[HLE17] Zn3SeTe2 (space group C222, #21), -1.5% biaxial strain parallel to (001): electron band mass = 0.10 m0
[TASK] Mg6SeS2Te3 (space group P31m), +1% biaxial strain in the (0001) plane, other dimensions held: electron band mass = 0.30 m0
[HISS] C10H6B2F4N4 (space group C2/m, #12), under 2 GPa pressure: electron band mass = 3.08 m0
[MS2] Sr2MgSe3 (space group P-3m1), on the lattice of Sr2MgS3: electron band mass = 0.37 m0
[AM05+U] Cd5BeS3Te3 (space group Cm, #8): electron band mass = 0.11 m0
[DFT (LDA)] C6H2I4 (space group P2_1/c, #14) (remark: doubtful): electron band mass = 1.06 m0
[HSE06+D3] C10H14O4Pt (space group P-1, #2), under 4 GPa pressure: electron band mass = 2.01 m0
[DFT-HSE06] Al4As3Sb (space group R3m), +2% uniaxial strain along [0001]: electron band mass = 0.32 m0